DFT results

* amorphous InGaZnO4, In atom (bonded to 6 O; 2.42 Å from the defect) at interstitial H (charge +1; as a hydroxyl; nearest metals Zn at 2.2 Å, Ga at 2.3 Å, In at 2.4 Å, In at 2.6 Å and Zn at 2.7 Å): LAK on r²SCAN geometries (remark: such values missed their lab check, which had only other elements; a learned potential made the glass) QCC C_Q for In-115 152 MHz
* non-crystalline In–Ga–Zn oxide with [In]:[Ga]:[Zn] = 10:1:1, In atom (bonded to 6 O at 2.08 to 2.30 Å), pristine, quenched model 4: r²SCAN (remark: such values missed their lab check, which had only other elements; a learned potential made the glass; the sign means little, as η is near 1) QCC C_Q for In-115 134 MHz, EFG asymmetry parameter η 1